Simulation summary

formula & symmetry & case & theory & defect formation enthalpy ΔH_f [eV] \\
\hline
rhombohedral GaInPAs & R3m & neutral gallium on the indium site, 28-atom cell, from the pure elements & GGA-PBE & -0.29 \\